Simulation summary

Crystal; System; Method; Remark; Result
anatase TiO2; N_O–N_O pair, charge +2, atom: Ti with 4 O at 1.87 to 1.91 Å and 2 N at 1.99 to 2.14 Å, 2.0 Å from the defect; r²SCAN ΔSCF; such values missed their lab check, which had only other elements; "Ti 2p BE shift vs. pristine crystal -0.68 eV; Ti 2p initial-state CLS vs. defect-free bulk -0.60 eV; screening contribution to the Ti 2p binding-energy shift with respect to the pristine crystal -0.08 eV"
gas-phase ion-pair process e⁻ + BH2(SiH3) → BH2⁺ + SiH3⁻ + e⁻; -; B2GP-PLYP-D3(BJ)//ωB97X-D3(BJ); not checked against measurements; thermodynamic threshold (T = 0 K) 10.53 eV
a-SiO2 (4.1 OH/nm²); reaction AlMe2(OiPr) → AlC4H10O* + CH3* (AlMe2(OiPr) = isopropoxodimethylaluminium), 1.45 nm² periodic slab, gas held at 10 Pa; transition-state theory on ωB97M-V//r²SCAN+rVV10; "r2SCAN+rVV10 missed its lab check on sticking probabilities; one patch of a glass that a learned potential made; the adsorbed and transition states count from slightly different forms of the surface; the slab has a lower form; with estimated vibrations"; "log10 of the net rate per site in s⁻¹ at 150 °C, ignoring competing reactions -30.4; log10 of the net rate per site in s⁻¹ at 250 °C, ignoring competing reactions -22.3; log10 of the net rate per site in s⁻¹ at 350 °C, ignoring competing reactions -19.0; log10 of the net rate per site in s⁻¹ at 450 °C, ignoring competing reactions -16.8"
single Na atom adsorbed on a suspended h-BN monolayer; -; HSE; "lacks dispersion, which matters here; not checked against measurements"; ΔHf(q = 0) vs bcc Na 1.04 eV
β-Si3N4(0001) surface with OH and NH densities of 6.0 and 6.0 nm⁻², respectively; reaction O-H* + HfCp(OMe)3 → O-Hf(C5H5)(OMe)2* + MeOH (HfCp(OMe)3 = (cyclopentadienyl)trimethoxohafnium), simulation cell cross-section 1.50 nm²; rev-vdW-DF2//r²SCAN+rVV10; "r2SCAN+rVV10 missed its lab check on barriers; the slab has a lower form"; "Ea from the adsorbed state 0.31 eV; TS energy relative to separated reactants -0.72 eV"
gas-phase reaction Si2H6 → SiH3SiH2 + H; -; rev-vdW-DF2//PBE0-D3(BJ); not checked against measurements; enthalpy change for the reaction at 298 K 365.1 kJ mol⁻¹
pristine iridium (111) substrate; "C atom (bonded to H, C and N, and to Ir of the surface; one of 2 alike) of intact adsorbed pyrrole, surface coverage 0.98 nm⁻²"; RPBE ΔSCF on r²SCAN+rVV10 geometries; its lab check passed, but had no case like this; C 1s core-electron binding energy (CEBE) from EF on a scale anchored to one measured line 285.42 eV
amorphous InGaZnO4 quenched at 3 K/ps; "Ga atom (bonded to 4 O; 3.60 Å from the defect) at an O vacancy holding one H (charge -1; as H on metal; the missing O was bonded to 3 In; nearest metals In at 1.9 Å, In at 1.9 Å, In at 2.0 Å, Zn at 2.9 Å and Ga at 3.5 Å)"; r²SCAN; "not checked against measurements; a learned potential made the glass; metals trap two of the electrons, and in HSE06 such forms are almost never as stable as charge +1; includes a lasting rearrangement of the glass; without the cell's charged background, about 0.2 eV higher per unit of positive charge; with the core hole its sign may differ"; "initial-state ΔBE(Ga 1s) vs. the Ga mean in the defect-free film -0.55 eV; Ga 1s BE shift (initial state only, same atom, defective minus pristine) -0.11 eV"